Simulation summary

At the the study of doping limits (r2SCAN, against HSE06's band edges) level, O5 Sc2 Sr3 Te1 (No. 123) shows an n-type Fermi-level pinning position below the conduction band edge of 0.42 eV, a p-type Fermi-level pinning energy above the valence-band maximum of -0.11 eV and a doping limit (lesser of n-type and p-type) of -0.11 eV.
At the the study of doping limits (r2SCAN+rVV10, against HSE06's band edges) level, In1 Sb3 Se6 (No. 11) shows an n-type Fermi-level pinning position below the conduction band edge of 0.24 eV and a p-type Fermi-level pinning energy above the valence-band maximum of -0.60 eV.
At the the study of doping limits (r2SCAN+rVV10, against HSE06's band edges) level, K3 S3 Sb1 (No. 198) shows an n-type Fermi-level pinning position below the conduction band edge of 0.60 eV.
At the the study of doping limits (r2SCAN, against HSE06's band edges) level, ordered K1.75Na0.25Sn2O3 (No. 155) shows an n-type Fermi-level pinning position below the conduction band edge of 0.72 eV.